Compound	Symmetry	Functional	Calculated minimum direct band gap [eV]
La2Hf2O5Se2	I4/mmm	r2SCAN	2.272